Calculated properties

An In atom (bonded to 5 O; to 6 O without the defect; 2.46 Å from the defect) at an O vacancy holding one H (charge -1; as H on metal; the missing O was bonded to 4 In; nearest metals In at 2.0 Å, In at 2.2 Å, In at 2.3 Å, In at 2.6 Å and Zn at 3.5 Å) in amorphous indium zinc oxide with an atomic In:Zn ratio of 2:1 was studied in DFT (r2SCAN) (remark: not checked against measurements; a learned potential made the glass; it may ionize in a larger cell; metals trap two of the electrons, and in HSE06 such forms are almost never as stable as charge +1; without the cell's charged background, about 0.2 eV higher per unit of positive charge; with the core hole its sign may differ), where its initial-state ΔBE(In 1s) vs. the In mean in the defect-free film equals 0.10 eV and its initial-state ΔBE(In 1s) vs. the same atom without the defect equals 0.08 eV.